Simulation summary

* NiAs-type BaO, +1.2% axial strain in the [11̄00] direction: B3LYP V/N 21.4 Å³/atom
* Y2PdSi (space group Amm2): HSE formation energy per atom -0.99 eV per atom
* Ba₃Y₂S₆ (space group No. 139): r2SCAN+D3(BJ) lowest optical phonon frequency at Γ (imaginary shown as negative) 11.69 cm^-1, average high-frequency dielectric constant 4.809, directionally averaged long-wavelength refractive index 2.193
* MgSc₂GeO₆ (space group No. 146): HSE calculated direct gap Eg,dir 6.278 eV